Formula & Symmetry & Functional & Remark & Heat of formation [eV/atom] & measured \\
\hline
Au3NbTe4 & No. 215 & r2SCAN+SOC & - & -0.30 & - \\
Mo2N & P-31m & LAK & - & -0.26 & Mo2N (phase not stated): formation enthalpy -19.5 kcal/mol, or -0.282 eV/atom (298.15 K, combustion calorimetry) \\
LiYTe2 & No. 164 & PET-OMat-S (machine-learned potential) & - & -1.32 & - \\
Ga5N2P3 & R3m & PBEsol & - & -0.24 & - \\
ZrTaSi & P-62m & OFR2 & doubtful: it includes the strain energy of another functional's geometry & -0.65 & - \\
La2W4Pb3SiC2 & No. 107 & MACE-MPA-0 (machine-learned potential) & - & 0.04 & - \\
Y3Si2 & No. 166 & rVV10 & - & -0.32 & - \\
Ca2AgPtIn4 & No. 38 & BLYP & doubtful: it includes the strain energy of another functional's geometry & -0.49 & - \\
LaN & P63/mmc & HSE06 & doubtful: it includes the strain energy of another functional's geometry & -1.41 & LaN (Fm-3m): formation enthalpy -71.5 kcal/mol, or -1.55 eV/atom (298 K) \\
Ti2InN & No. 160 & LAK & doubtful: it includes the strain energy of another functional's geometry & -1.06 & - \\
CaCuCN & No. 129 & SCAN & - & -0.39 & - \\
Sn2Se3 & No. 166 & vdW-DF-cx & doubtful: it includes the strain energy of another functional's geometry & -0.42 & - \\